Within r2SCAN meta-GGA, AlMn9 (Pmc2_1, orthorhombic) is found to have an atomic volume of 14.6 Å3/atom.

Ga2B3P5O20 (C2) was studied in r2SCAN meta-GGA, where its atomic volume equals 12.1 Å3/atom.

Within r²SCAN+D4, AuTaCl7 (C2) is found to have a crystal density of 4.02 g/cm^3 and an energy relative to competing phases of 22 meV atom⁻¹.

NiMnV2O6 (P1) was studied in r²SCAN+U, where its crystal density equals 5.07 g/cm^3 and its energy relative to competing phases equals 12 meV atom⁻¹.

ZnPtSc (Cmcm, orthorhombic) was studied in DFT (PBE), where its crystal density equals 9.68 g/cm^3, its energy relative to competing phases equals -87 meV atom⁻¹, its cohesive energy per atom equals 4.53 eV per atom and its DOS at the Fermi level equals 0.48 per eV per atom.

Within r2SCAN meta-GGA, PdRuMn2 (Fm-3m, cubic) is found to have a B0 of 167 GPa.

Within r2SCAN meta-GGA, AuAg (I4_1/amd, tetragonal) is found to have a magnetic moment of 0.00 μB/atom.

NiCa2Si2 (Cmcm, orthorhombic) was studied in r2SCAN meta-GGA, where its G equals 35 GPa and its tensile modulus equals 89 GPa.